[r²SCAN] monoclinic ZrO2 (space group P21/c), Li on Zr's site, charge -3 (remark: such values missed their lab check): initial-state O 1s core-level binding-energy shift relative to the perfect crystal, averaged over 2 atoms 2.0 Å from the defect center = -1.10 eV, initial-state O 1s BE shift vs. pristine bulk (one atom, 2.1 Å from defect center) = -0.99 eV, initial-state O 1s BE shift vs. pristine bulk (one atom, 2.4 Å from defect center) = -1.02 eV, initial-state ΔEB(O 1s), defective minus perfect crystal, for a single atom 2.5 Å from the defect centre (lower signed value of 2 site types there) = -1.09 eV, O 1s BE shift vs. defect-free bulk in the initial-state approximation (single atom 2.5 Å from the defect centre, higher-valued of 2 environments at this distance) = -0.86 eV, initial-state O 1s BE shift vs. pristine bulk (one atom, 2.6 Å from defect center) = -1.05 eV
[r²SCAN] corundum (Al₂O₃), vacancy–carbon defect pair (V_O–C_Al), charge +1 (remark: such values missed their lab check): O 1s BE shift vs. defect-free bulk in the initial-state approximation (single atom 3.1 Å from the defect centre, higher-valued of 2 environments at this distance) = 0.86 eV, initial-state O 1s BE shift vs. pristine bulk (one atom, 3.2 Å from defect center) = 0.38 eV, initial-state ΔEB(O 1s), defective minus perfect crystal, for a single atom 3.3 Å from the defect centre (lower signed value of 2 site types there) = -0.98 eV, O 1s BE shift vs. defect-free bulk in the initial-state approximation (single atom 3.3 Å from the defect centre, higher-valued of 2 environments at this distance) = 0.46 eV
[r²SCAN] α-quartz SiO₂ (space group #154), sodium–boron defect pair (Naᵢ–B_Si), charge 0 (remark: such values missed their lab check): initial-state O 1s core-level binding-energy shift relative to the perfect crystal, averaged over 2 atoms 1.3 Å from the defect center = -0.72 eV, initial-state O 1s BE shift vs. pristine bulk (one atom, 2.2 Å from defect center) = -1.02 eV, initial-state O 1s BE shift vs. pristine bulk (one atom, 2.6 Å from defect center) = -1.09 eV, initial-state Si 2p BE shift vs. pristine bulk (one atom, 2.6 Å from defect center) = -0.08 eV, initial-state Si 2p BE shift vs. pristine bulk (one atom, 2.9 Å from defect center) = -0.25 eV, initial-state ΔEB(O 1s), defective minus perfect crystal, for a single atom 3.0 Å from the defect centre (lower signed value of 2 site types there) = 0.30 eV
[r²SCAN] HfZrO₄ (space group #7), carbon–carbon defect pair (C_O–C_O), polar orthorhombic phase, Hf and Zr in alternate (001) planes, charge 0, on the O site with 2 Hf at 2.12 to 2.24 Å and 2 Zr at 2.15 to 2.26 Å and the O site with 2 Hf at 2.13 to 2.25 Å and 2 Zr at 2.13 to 2.26 Å (remark: such values missed their lab check): initial-state O 1s BE shift vs. pristine bulk (one atom, 2.7 Å from defect center) = -0.07 eV, initial-state O 1s core-level binding-energy shift relative to the perfect crystal, averaged over 2 atoms 2.9 Å from the defect center = 0.08 eV, initial-state ΔEB(O 1s), defective minus perfect crystal, for a single atom 3.0 Å from the defect centre (lower signed value of 2 site types there) = -0.12 eV, O 1s BE shift vs. defect-free bulk in the initial-state approximation (single atom 3.0 Å from the defect centre, higher-valued of 2 environments at this distance) = -0.05 eV, mean O 1s BE shift vs. defect-free bulk in the initial-state approximation (2 atoms 3.1 Å from the defect centre, lower-valued of 2 groups at this distance) = -0.06 eV, O 1s BE shift vs. defect-free bulk in the initial-state approximation (single atom 3.1 Å from the defect centre, higher-valued of 2 environments at this distance) = 0.04 eV